DFT results

SiSbSe3 [R-3] was studied in HSE06+D3(BJ), where its calculated band gap equals 0.85 eV.